{"compound": "alpha-cristobalite SiO2(101) with mixed OSiMe3/OH termination (2.4 and 2.4 groups/nm², respectively)", "system": "band of the umbrella of CH3 bonded to Si (2 modes per cell) at the reacting site before the step O-H* + SiMe3(NMe2) → O-SiMe3* + HNMe2, cell area 1.6 nm²", "method": "DFT (PBEsol)", "remark": "not checked against measurements; one of several forms of this termination; rough, from few k-points", "infrared intensity per cell, sum of the two in-plane polarizations [km/mol]": 110}
{"compound": "otherwise H-covered Si(110)", "system": "band of the antisymmetric deformation of CH3 bonded to Si (2 modes per cell) at the reacting site after the step SiH3CH3(g) → SiH2CH3* + H* (at two bonded surface atoms (bare Ge and bare Ge)), 1.3 nm² cell", "method": "DFT (PBEsol)", "remark": "not checked against measurements; the product may have lower forms", "absolute IR intensity A per cell (E-field perpendicular to the surface) [km/mol]": 1.3}
{"compound": "bare anatase (101) face of TiO2", "system": "band of the Mo-O stretch of O bonded to Mo and Ti (one mode per cell) at the reacting site after the step MoO2Cl2 → MoO2Cl* + Cl*, cell area 1.2 nm²", "method": "r2SCAN+rVV10", "remark": "not checked against measurements; the product may have lower forms", "absolute IR intensity A per cell (E-field perpendicular to the surface) [km/mol]": 47}
{"compound": "clean monoclinic ZrO2(-111) surface", "system": "band of the skeletal bend at N bonded to two C and two Zr (mixed with the antisymmetric Zr-N stretch of N bonded to two C and two Zr; skeletal bend at Zr bonded to N and six O; the lower in wavenumber of 2 such; one mode per cell) at the reacting site after the step SiMe3(NMe2) → SiMe3* + NMe2*, cell area 1.3 nm²", "method": "DFT (PBEsol)", "remark": "not checked against measurements; the product may have lower forms; less sure, as it couples to atoms that were held; rough, from few k-points", "infrared intensity per cell, sum of the two in-plane polarizations [km/mol]": 150}
{"compound": "β-phase Si3N4 (0001) surface with areal densities of 6.0 NH2/nm² and 6.0 NH/nm²", "system": "band of the rock of CH3 bonded to N (the 3rd highest in wavenumber of 3 such; 2 modes per cell) at the reacting site after the step N-H* + Mo(NtBu)2(NMe2)2 → N-Mo(NtBu)2(NMe2)* + HNMe2, cell area 1.5 nm²", "method": "DFT (PBEsol)", "remark": "not checked against measurements; the product may have lower forms; rough, from few k-points", "infrared intensity per cell, sum of the two in-plane polarizations [km/mol]": 3.2}
{"compound": "bare Mo(110)", "system": "band of the bend of SiH bonded to three Mo (the higher in wavenumber of 2 such; one mode per cell) at the reacting site before the step Cl* + SiH3* → SiH3Cl (earlier: SiH3Cl dissociates at its bond to Cl), 1.1 nm² cell", "method": "rev-vdW-DF2", "remark": "not checked against measurements", "absolute IR intensity A per cell (E-field perpendicular to the surface) [km/mol]": 0.0}
{"compound": "hydroxylated m-HfO2(-111) (2.3 terminal OH and 2.3 μ-OH per nm²)", "system": "band of the bend of OH bonded to two Hf (mixed with the Hf-O stretch of OH bonded to two Hf; the 4th highest in wavenumber of 4 such; one mode per cell) at the reacting site after the step O-H* + O-Hf(OH)3* → (O)2Hf(OH)2* + H2O (earlier: HfCl4 binds at O-H and loses Cl as HCl, then H2O replaces the grafted group's Cl with OH, releasing HCl (three times)), cell area 1.3 nm²", "method": "r2SCAN+rVV10", "remark": "not checked against measurements; the product may have lower forms; less sure, as it couples to atoms that were held", "absolute IR intensity A per cell (E-field perpendicular to the surface) [km/mol]": 11}
{"compound": "amorphous InGaZnO4 surface with 6.9 OH groups per nm²", "system": "band of the Si-H stretch of SiH2 bonded to N and O (the higher in wavenumber of 2 such; one mode per cell) at the reacting site before the step O-SiH2(NHtBu)* + H2O → O-SiH2(OH)* + tBuNH2 (earlier: SiH2(NHtBu)2 binds at O-H and loses NHtBu as tBuNH2), cell area 1.2 nm²", "method": "rev-vdW-DF2", "remark": "not checked against measurements; one small patch, and a learned potential made the glass", "absolute IR intensity A per cell (E-field perpendicular to the surface) [km/mol]": 30}
{"compound": "Ir(111), with a quarter layer of O in fcc hollows (2×2)", "system": "band of the bend of CH bonded to two C, Ir and Pt (mixed with the bend of CH bonded to two C and Pt; C-C stretch of CH bonded to two C and Pt; the 2nd highest in wavenumber of 4 such; one mode per cell) at the reacting site after the step Pt(MeCp)Me3 → C9H15Pt* + H* (Pt(MeCp)Me3 dissociates at a C-H bond of the ring's methyl), 1.0 nm² cell", "method": "rev-vdW-DF2", "remark": "not checked against measurements; the product may have lower forms", "absolute IR intensity A per cell (E-field perpendicular to the surface) [km/mol]": 0.1}
{"compound": "ruthenium(0001) carrying a quarter monolayer of oxygen in hcp hollows, (2×2)", "system": "band of the symmetric Ru-O stretch of O bonded to three Ru and Ti (the lower in wavenumber of 2 such; one mode per cell) at the reacting site after the step TiCl4 → TiCl3* + Cl*, cell area 1.0 nm²", "method": "r2SCAN+rVV10", "remark": "not checked against measurements; the product may have lower forms", "absolute IR intensity A per cell (E-field perpendicular to the surface) [km/mol]": 0.5}
{"compound": "2×1-reconstructed (100) face of germanium with each row consisting of identically oriented SH–Ge–Ge–H dimers", "system": "band of the symmetric N-C stretch of CH3 bonded to N (3 modes per cell) at the reacting site after the step S-H* + Hf(NMe2)4 → S-Hf(NMe2)3* + HNMe2, cell area 1.3 nm²", "method": "rev-vdW-DF2", "remark": "not checked against measurements; the product may have lower forms", "absolute IR intensity A per cell (E-field perpendicular to the surface) [km/mol]": 28}
{"compound": "hydroxylated α-Al2O3(0001) (15.3 bridging OH/nm²)", "system": "band of the antisymmetric C-H stretch of CH3 bonded to Si (the higher in wavenumber of 2 such; 2 modes per cell) at the reacting site after the step O-H* + O-SiMe2(NMe2)* → (O)2SiMe2* + HNMe2 (earlier: SiMe2(NMe2)2 binds at O-H and loses NMe2 as HNMe2), cell area 1.4 nm²", "method": "DFT (PBEsol)", "remark": "not checked against measurements; the product may have lower forms; rough, from few k-points", "infrared intensity per cell, sum of the two in-plane polarizations [km/mol]": 43}
{"compound": "bare C-type (bixbyite) In2O3(111)", "system": "band of the Hf-Cl stretch of Cl bonded to Hf (mixed with the In-O stretch of O bonded to Hf and two In; the higher in wavenumber of 2 such; one mode per cell) at the reacting site after the step HfCl4 → HfCl3* + Cl*, cell area 1.8 nm²", "method": "r2SCAN+rVV10", "remark": "not checked against measurements; the product may have lower forms", "absolute IR intensity A per cell (E-field perpendicular to the surface) [km/mol]": 7.2}